First-principles data

Sn₃SiS₈, sheet
functional: GGA-PBEsol
lattice constant a: 6.148 Å
lattice constant b: 7.111 Å
height between the outermost atoms: 2.980 Å

PtLaSb (F4̄3m, #216), Cd substituting for Sb, 1 in 8
functional: GGA-PBEsol
lattice constant a: 6.771 Å
mean distance from the doped site to its 4 nearest neighbours: 3.013 Å
change in volume per atom: 0.291 %

Zn₅S₂Se₂Te (Imm2, #44)
functional: GGA-PBEsol
lattice constant a: 3.977 Å
lattice constant b: 3.978 Å
lattice constant c: 27.90 Å
density: 5.091 g/cm³
mean distance to the nearest neighbour: 2.409 Å
shortest distance between two atoms: 2.352 Å

Pt₄SeS₇, sheet
functional: r2SCAN meta-GGA
lattice constant a: 7.113 Å
mean distance to the nearest neighbour: 2.397 Å
height between the outermost atoms: 2.668 Å
mean distance from Pt to its 6 nearest neighbours: 2.405 Å